Task: estimate the HSE result for Zn3SbI3 in Pm, no. 6 (carriers: both).
Answer: least vertical distance from the electrons' band to the next, near its edge, in HSE06 0.21 eV, least vertical distance from the electrons' band to the next, near its edge, in HSE06, up to 5 eV 0.21 eV, hole mass in HSE06, in the lightest direction 0.13 mₑ, hole mass in HSE06, in the heaviest direction 1.75 mₑ, density-of-states mass of the holes in HSE06 0.56 mₑ and assured density-of-states mass of the holes in HSE06 0.56 mₑ

Task: estimate the HSE result for CaCdO2 in P4/mmm, no. 123 (carriers: electrons) (remark: or more).
Answer: least vertical distance from the electrons' band to the next, near its edge, in HSE06 3 eV

Task: estimate the HSE result for ZnInGaO4 in R3m (remark: or more).
Answer: least vertical distance from the electrons' band to the next, near its edge, in HSE06 3 eV

Task: estimate the HSE result for Ra2PrInTe5 in Cmc2_1, no. 36 (carriers: both) (remark: without spin-orbit coupling).
Answer: least vertical distance from the electrons' band to the next, near its edge, in HSE06 0.47 eV, least vertical distance from the electrons' band to the next, near its edge, in HSE06, up to 5 eV 0.47 eV, hole mass in HSE06, in the lightest direction 0.31 mₑ, hole mass in HSE06, in the heaviest direction 1.69 mₑ, density-of-states mass of the holes in HSE06 0.83 mₑ and assured density-of-states mass of the holes in HSE06 0.83 mₑ

Task: estimate the HSE result for BiInO4 in Cmmm (remark: or more).
Answer: least vertical distance from the electrons' band to the next, near its edge, in HSE06 3 eV and least vertical distance from the electrons' band to the next, near its edge, in HSE06, up to 5 eV 5.00 eV

Q: What does HSE give for spinel ZnIn2O4 in Fd-3m (remark: or more)?
A: The least vertical distance from the electrons' band to the next, near its edge, in HSE06 is 3 eV.

Q: What does HSE give for Cd3SbCl3 in Pm, no. 6 (carriers: both)?
A: The least vertical distance from the electrons' band to the next, near its edge, in HSE06 is 0.85 eV, the least vertical distance from the electrons' band to the next, near its edge, in HSE06, up to 5 eV is 0.85 eV, the hole mass in HSE06, in the lightest direction is 0.13 mₑ, the hole mass in HSE06, in the heaviest direction is 3.38 mₑ, the density-of-states mass of the holes in HSE06 is 0.88 mₑ and the assured density-of-states mass of the holes in HSE06 is 0.88 mₑ.

Q: What does HSE give for LiSbF6 in R-3, no. 148 (remark: or more)?
A: The least vertical distance from the electrons' band to the next, near its edge, in HSE06 is 3 eV and the least vertical distance from the electrons' band to the next, near its edge, in HSE06, up to 5 eV is 5.00 eV.